DFT results

crystal; system; method; remark; result
melt-quenched amorphous InGaZnO₄ (quench rate 3 K/ps); "Ga atom (bonded to 4 O; 3.46 Å from the defect) at an O vacancy (charge +2; the missing O was bonded to 2 In and 1 Zn; nearest metals In at 2.2 Å, Zn at 2.5 Å, Ga at 2.9 Å, In at 3.4 Å and Zn at 3.5 Å)"; LAK on r²SCAN geometries; "such values missed their lab check; a learned potential made the glass"; nuclear quadrupole coupling constant C_Q of ⁷¹Ga -17.4 MHz
Al(CH₃)₂Cl* on Al-terminated θ-CuAl₂(001) precovered by CH₃* at 6.8 nm⁻²; cell cross-section 1.46 nm^2; r²SCAN+rVV10//rev-vdW-DF2; "the same calculation in rev-vdW-DF2 missed its lab check on clean surfaces; the surface itself rearranges; it binds differently on the clean surface"; E_ads − E_ads(clean surface), positive if weaker 0.83 eV